First-principles data

We ran TASK on r²SCAN+rVV10 geometries on a shorted capacitor of wurtzite Al₀.₆₇Sc₀.₃₃N (0001) on Mo(110) and under W(110) (8 cation planes thick, ordered alloy with zigzag chains of the rarer cation, bcc Mo and bcc W strained to fit the film, abrupt single-domain model, at the bottom electrode) (remark: the same calculation in r2SCAN+rVV10 missed its lab check; includes any change in the interface's bonding) and found that its change in electron barrier height on polarisation reversal (pointing away from the electrode minus towards it) is -0.34 eV.

We ran r2SCAN on Sc on Hf's site next to Ta on Hf's site in HfO2 in Pca21 (in its lowest form at each charge) (remark: not checked against measurements) and found that its defect relaxation volume in charge state +1 at E_F = E_VBM is -2.6 Å3 and its relaxation volume for q = +1, E_F at the CBM is -0.8 Å3.